First-principles data

According to SG4, Mg1 O6 Sn1 Ti1 Zn1 (space group R3) has an average electronic part of the relative permittivity of 4.814, an orientationally averaged refractive index in the long-wavelength limit of 2.194 and a double refraction (ne − no) of -0.208. According to GGA-PBEsol, barium aluminum tantalate (space group P4/mmm) (remark: doubtful) has an average electronic part of the relative permittivity of 4.985 and an orientationally averaged refractive index in the long-wavelength limit of 2.233. At the r²SCAN level, CaMg2CdO4 (space group Cmmm) (+3% biaxial strain in the (001) plane, other dimensions held) shows an average electronic part of the relative permittivity of 3.765 and an orientationally averaged refractive index in the long-wavelength limit of 1.940. At the GGA-PBEsol level, ordered ZrGe0.5Si0.5O4 (space group C2/m) (remark: doubtful) shows an average electronic part of the relative permittivity of 4.798 and an orientationally averaged refractive index in the long-wavelength limit of 2.191.